Calculated properties

DFT-HSE06 predicts that an Ar interstitial defect (Ar_i) in 2H-MoS2 has a distance from the Ar atom to its nearest neighbour, S (charge 0) of 2.67 Å.
RPBE predicts that a fully strained (unrelaxed in-plane) epitaxial Cu layer on Ni(110) (remark: the same calculation in r2SCAN+rVV10 missed its lab check on wetting) has an energy per atom to add monolayer 1 from the unstrained bulk metal (negative if it wets) of -0.26 eV, an energy per atom to add monolayer 2 from the unstrained bulk metal of -0.02 eV, an energy per atom to add monolayer 3 from the unstrained bulk metal of -0.01 eV, a change in surface energy from the first monolayer, against the bulk metal of -0.47 J/m², a binding energy per atom of the first monolayer against free atoms (positive if bound) of 3.30 eV and an energy per atom to bury the first monolayer under the substrate's top layer of 0.40 eV.